Simulation summary

Task: estimate the r2SCAN+rVV10 result for the band of the bend of OH bonded to Si (mixed with the Si-O stretch of OH bonded to Si; motion of the slab's own bonds; the higher in wavenumber of 2 such; 2 modes per cell) at the reacting site before the step O-SiMe3* + Sn(NMe2)4 → O-Sn(NMe2)3* + SiMe3(NMe2) (earlier: SiMe3(NMe2) binds at O-H and loses NMe2 as HNMe2) on Q³ α-cristobalite SiO₂(101) surface (4.9 SiOH nm⁻²) (1.6 nm² per periodic cell).
Answer: proportion of the band due to the named motion 54 %